{"formula": "ordered PbS0.5Te0.5", "sg": "R3m, No. 160", "case": "(11-20) slab, slab thickness = 10.6 Å", "xc": "HISS", "ionisation energy [eV]": 5.12}
{"formula": "zirconium titanium telluride (Zr2TiTe6)", "sg": "C2/m, No. 12", "case": "2D sheet, 2 monolayers", "xc": "rVV10", "theoretical band gap Eg [eV]": 0.00}
{"formula": "intermetallic ZrCoNiSn", "sg": "F-43m, No. 216", "case": "(110) slab, slab thickness = 8.8 Å", "xc": "DFT (LDA)", "density of states within about 0.2 eV of the Fermi energy [states/eV per atom]": 0.803}
{"formula": "intermetallic LaY2In6", "sg": "P6/mmm, No. 191", "case": "(10-10) slab, slab thickness = 14.7 Å", "xc": "MS-PBEl", "remark": "doubtful: it includes the strain energy of another functional's geometry", "surface energy γ [J m-2]": 0.71}